* FeCo6 in R-3m: DFT (r2SCAN) unscreened plasma energy of free electrons 7.65 eV, least unscreened plasma energy over polarisations 7.52 eV, lowest plasmon 15.39 eV, plasmonic quality −ε1/ε2 at 633 nm 0.13, sunlight absorbed by an opaque piece 30 %, daylight through a 10 nm film 28 %
* Fe5 O24 P6 V1 in P1: r2SCAN+U energy above hull 26 meV/atom, density 3.47 g/cm³
* Cu4 La1 Zn1 in F-43m: DFT (r2SCAN) absorption of a small sphere in water (400 to 700 nm) 15 μm²/μm³, absorption of a small sphere in water (700 to 1350 nm) 4.3 μm²/μm³
* La4Ge5Si2 in P2/m: DFT (r2SCAN) elastic constant (C46) 3.8 GPa
* Bi2 Pd1 Rh1 in P-3m1: DFT (r2SCAN) mean Bader charge (Rh) -0.50 e, mean Bader charge (Pd) -0.39 e, mean Bader charge (Bi) 0.44 e
* Na1 Nd1 S4 Si1 in P21/m: r2SCAN shifted to the HSE06 gap refractive index at 589 nm (nearly perpendicular to the ab plane) 2.27, refractive index at 589 nm (along b) 2.29, refractive index at 589 nm (at 9° from a) 2.34
* Co1 La1 Si2 in R-3m: DFT (r2SCAN) plasma frequency 3.27 eV, rms Fermi velocity 4.32 ×10⁵ m/s, resistivity times mean free path 21.3 ×10⁻¹⁶ Ω m², lowest plasma frequency 2.04 eV, highest plasma frequency 3.74 eV, resistivity times mean free path along best axis 17.0 ×10⁻¹⁶ Ω m²
* As2 Cu1 La1 in I4/mmm: DFT (r2SCAN) formation energy -0.99 eV/atom
* ordered Hg0.25Zn0.75S in P-43m: GW (G0W0@r2SCAN) calculated band gap 2.59 eV
* Sr2Ni4SnGe3 in P-4m2: DFT (r2SCAN) permittivity at 633 nm (ε1) -6.8, permittivity at 633 nm (ε2) 11
* C12H20N2O2 in C2/c: r2SCAN+rVV10 shear modulus 5.8 GPa, Young's modulus 14.7 GPa, Poisson ratio 0.28, density 1.33 g/cm³, hydrostatic bulk modulus 11.0 GPa, universal anisotropy index 0.50
* As1 Ga3 La2 Pt4 in P-4m2: DFT (r2SCAN) mean Bader basin volume (La) 21.2 Å³, mean Bader basin volume (Pt) 23.6 Å³, mean Bader basin volume (Ga) 13.9 Å³, mean Bader basin volume (As) 17.7 Å³
* O9 Rb2 Si3 U1 in P63/m: r2SCAN+U electron density of states mass 34 m_e, effective density of conduction states at 300 K 5e+21 per cm³, distance to the next conduction band of its spin 0.00 eV, hole density of states mass 28 m_e, effective density of valence states at 300 K 3.7e+21 per cm³, distance to the next valence band of its spin 0.24 eV
* Cr1 Se5 V1 in P21/m: r2SCAN+rVV10 nearest neighbours (Se–Se) 2.31 Å, nearest neighbours (Cr–Se) 2.49 Å, nearest neighbours (V–Se) 2.55 Å
* Al5 Ba3 Sn1 Sr2 in P-6m2: DFT (r2SCAN) resistivity times mean free path along worst axis 48.5 ×10⁻¹⁶ Ω m²
* Ag2 Au1 Cl8 Mn1 in P-1: r2SCAN+U mean Bader basin volume (Ag) 19.0 Å³, mean Bader basin volume (Mn) 10.4 Å³, mean Bader basin volume (Au) 19.9 Å³, mean Bader basin volume (Cl) 27.3 Å³
* Zr3NiIrAuZn3 in P-6: DFT (r2SCAN) mean Bader basin volume (Zr) 14.1 Å³, mean Bader basin volume (Ni) 18.1 Å³, mean Bader basin volume (Ir) 24.3 Å³, mean Bader basin volume (Au) 22.7 Å³, mean Bader basin volume (Zn) 14.9 Å³
* Ba5 Ca2 in I4/mmm: DFT (r2SCAN) formation energy 0.01 eV/atom
* SrPtSi in P213: DFT (r2SCAN) nearest neighbours (Pt–Si) 2.35 Å, nearest neighbours (Sr–Pt) 3.16 Å
* Cl12 Tl5 V2 in P-1: r2SCAN+U+rVV10 mean spins with what they induce (V) 1.5 μB
* CaZrSb in P4/nmm: r2SCAN+rVV10 formation energy -0.93 eV/atom
* Ag1 Au2 Zn6 in C2/m: DFT (r2SCAN) (remark: elastically unstable) density 10.9 g/cm³
* Ba4 Fe2 Mo1 O12 W1 in C2: r2SCAN+U mean electron effective mass 2.00 m_e
* Cl2 Cs6 Pt1 in Pnnm: r2SCAN+rVV10 volume 58.2 Å³/atom